Mn-Al compound Mn2Al [I4/mmm, #139]
functional: r²SCAN
density: 5.61 g/cm³
energy above competing phases: 39 meV/atom
cohesive energy: 3.54 eV/atom
states at Fermi level: 0.76 per eV per atom

magnesium mercury sulfide (MgHgS2) [P-4m2, #115]
functional: r²SCAN
density: 4.95 g/cm³
energy above competing phases: 37 meV/atom
cohesive energy: 2.94 eV/atom

ZnGa2GeN4 [I-42m, #121]
functional: r²SCAN
density: 6.07 g/cm³
energy above competing phases: 6 meV/atom
cohesive energy: 4.23 eV/atom

niobium sulfide (Nb5S2) [I4/mmm, #139]
functional: r²SCAN
density: 7.15 g/cm³
energy above competing phases: 40 meV/atom
cohesive energy: 6.10 eV/atom
states at Fermi level: 0.65 per eV per atom

HgZn4Se4S [Imm2, #44]
functional: r²SCAN
density: 5.78 g/cm³
energy above competing phases: 23 meV/atom
cohesive energy: 2.68 eV/atom

calcium hafnium nitride (CaHf4N5) [R-3m, #166]
functional: r²SCAN
density: 11.31 g/cm³
energy above competing phases: 18 meV/atom
cohesive energy: 7.01 eV/atom
states at Fermi level: 0.25 per eV per atom

In3SbTe3 [Cm]
functional: r²SCAN+rVV10
density: 5.60 g/cm³
energy above competing phases: 29 meV/atom
cohesive energy: 2.95 eV/atom

scandium zirconium antimonide (ScZr3Sb2) [I4mm, #107]
functional: r²SCAN
density: 6.82 g/cm³
energy above competing phases: 3 meV/atom
cohesive energy: 5.16 eV/atom
states at Fermi level: 0.92 per eV per atom